Computed values

DFT-r2SCAN run on NaH₂S₂O₄ (C2, no. 5), As replacing S (2-fold site), substituted fraction x = 1/8 finished: net spin magnetization integrated over the cell = 1 Bohr magnetons, largest local magnetic moment (spin contribution) = 0.379 Bohr magnetons
PBEsol+SOC run on NaLiSeO₄ (I4̄, no. 82), N replacing O, with 6.25% nitrogen finished: net spin magnetization integrated over the cell = 1 Bohr magnetons, largest local magnetic moment (spin contribution) = 0.550 Bohr magnetons, maximum absolute m_orb over all atomic sites = 0.002 Bohr magnetons
BLYP run on LaZn₃N₃ (P6₃/mmc, no. 194), neutral N vacancy (3-fold site), cell size N_atoms = 42 (remark: doubtful: the moment doesn't fit the electron count, so bands are partly filled on this k-mesh) finished: net spin magnetization integrated over the cell = 0.871 Bohr magnetons, largest local magnetic moment (spin contribution) = 0.173 Bohr magnetons
DFT-r2SCAN run on FeIr₄ZnGa₂ (P4/mmm, no. 123), Sn replacing Ga (site 1 of 2), substituted fraction x = 1/8 finished: net spin magnetization integrated over the cell = 18.12 Bohr magnetons, largest local magnetic moment (spin contribution) = 3.457 Bohr magnetons
DFT-PBEsol run on Na₂LiIrCl₆ (R3, no. 146), neutral interstitial Cu, cell size N_atoms = 40 finished: net spin magnetization integrated over the cell = 1 Bohr magnetons, largest local magnetic moment (spin contribution) = 0.148 Bohr magnetons
DFT-PBEsol run on KHS (Cmcm, no. 63), Sb replacing S, substituted fraction x = 1/8 finished: net spin magnetization integrated over the cell = 1 Bohr magnetons, largest local magnetic moment (spin contribution) = 0.285 Bohr magnetons
DFT-PBEsol run on Na2CaP2O7 (P-1), Si substituting for P (site 2 of 2), 1 in 8 finished: net spin magnetization integrated over the cell = 1 Bohr magnetons, largest local magnetic moment (spin contribution) = 0.267 Bohr magnetons
DFT-PBEsol run on MgHgZnS3 (C2), Au substituting for Hg, 1 in 5 (remark: doubtful: it relaxed to a cell whose proportions differ from the given one's by over 8%) finished: net spin magnetization integrated over the cell = 0.951 Bohr magnetons, largest local magnetic moment (spin contribution) = 0.240 Bohr magnetons
rVV10 run on ordered Ge₀.₇₅Si₀.₂₅C (P6̄m2, no. 187), neutral Ge self-interstitial, cell size N_atoms = 32 (remark: doubtful: the moment doesn't fit the electron count, so bands are partly filled on this k-mesh) finished: net spin magnetization integrated over the cell = 0.625 Bohr magnetons, largest local magnetic moment (spin contribution) = 0.033 Bohr magnetons
DFT-PBEsol run on MgAg2InF7 (Imma), Cd substituting for In, 1 in 4 finished: net spin magnetization integrated over the cell = 1 Bohr magnetons, largest local magnetic moment (spin contribution) = 0.255 Bohr magnetons
DFT-HSE06 run on fluorite CaF₂, Cu replacing Ca, substituted fraction x = 1/16 finished: net spin magnetization integrated over the cell = 1 Bohr magnetons, largest local magnetic moment (spin contribution) = 0.856 Bohr magnetons
DFT-r2SCAN run on LaFe3B4O12 (R32), neutral Fe vacancy, 40-atom cell (remark: not the ground state) finished: net spin magnetization integrated over the cell = 22 Bohr magnetons, largest local magnetic moment (spin contribution) = 4.001 Bohr magnetons
DFT-r2SCAN run on CsZnInCl₆ (P312, no. 149), neutral interstitial F, cell size N_atoms = 27 finished: net spin magnetization integrated over the cell = 1 Bohr magnetons, largest local magnetic moment (spin contribution) = 0.311 Bohr magnetons
SCAN run on TeO₃ (R3̄c, no. 167), Ta replacing Te, with 25% tantalum finished: net spin magnetization integrated over the cell = 1 Bohr magnetons, largest local magnetic moment (spin contribution) = 0.133 Bohr magnetons
DFT-r2SCAN run on K₂H₂VOF₅ (C2/c, no. 15), Mn replacing vanadium, substituted fraction x = 1/4 finished: net spin magnetization integrated over the cell = 10 Bohr magnetons, largest local magnetic moment (spin contribution) = 3.418 Bohr magnetons
rMS-RPBEl run on β-LiFePO₄, Cr replacing Fe, substituted fraction x = 1/4 finished: net spin magnetization integrated over the cell = 15.93 Bohr magnetons, largest local magnetic moment (spin contribution) = 3.711 Bohr magnetons
DFT-PBEsol run on BaMnPtO₆ (P312, no. 149), neutral antisite Pt on the Mn sublattice, cell size N_atoms = 54 (remark: doubtful: the moment doesn't fit the electron count, so bands are partly filled on this k-mesh) finished: net spin magnetization integrated over the cell = 3.43 Bohr magnetons, largest local magnetic moment (spin contribution) = 1.699 Bohr magnetons
DFT-PBEsol run on KHBrI (Pm, no. 6), neutral K self-interstitial, cell size N_atoms = 48 (remark: doubtful: the moment doesn't fit the electron count, so bands are partly filled on this k-mesh) finished: net spin magnetization integrated over the cell = 0.750 Bohr magnetons, largest local magnetic moment (spin contribution) = 0.047 Bohr magnetons
DFT-PBEsol run on CsGdCdSe₃ (Cmcm, no. 63), Ga replacing Cd, substituted fraction x = 1/6 (remark: doubtful) finished: net spin magnetization integrated over the cell = 41.2 Bohr magnetons, largest local magnetic moment (spin contribution) = 6.841 Bohr magnetons
r²SCAN+D3(BJ) run on hexagonal InGaO₃, Hg replacing In, substituted fraction x = 1/8 finished: net spin magnetization integrated over the cell = 1 Bohr magnetons, largest local magnetic moment (spin contribution) = 0.201 Bohr magnetons
DFT-PBEsol run on K6CuSi2O8 (P-1), P substituting for O (site 4 of 4), 1 in 16 (remark: doubtful: two programs disagree under PBEsol) finished: net spin magnetization integrated over the cell = 1 Bohr magnetons
r²SCAN+rVV10 run on ordered In₀.₇₅Al₀.₂₅P₀.₇₅As₀.₂₅ (Cm, no. 8), neutral As vacancy (site 2 of 2), cell size N_atoms = 32 (remark: doubtful: the moment doesn't fit the electron count, so bands are partly filled on this k-mesh) finished: net spin magnetization integrated over the cell = 0.889 Bohr magnetons, largest local magnetic moment (spin contribution) = 0.105 Bohr magnetons
DFT (LDA) run on Mg₆SSe₅ (C2/m, no. 12), Sb replacing S, substituted fraction x = 1/4 (remark: doubtful) finished: net spin magnetization integrated over the cell = 0.305 Bohr magnetons, largest local magnetic moment (spin contribution) = 0.060 Bohr magnetons
DFT-r2SCAN run on HgRhF₆ (R3̄, no. 148), Sb replacing Hg, substituted fraction x = 1/4 finished: net spin magnetization integrated over the cell = 3 Bohr magnetons, largest local magnetic moment (spin contribution) = 0.587 Bohr magnetons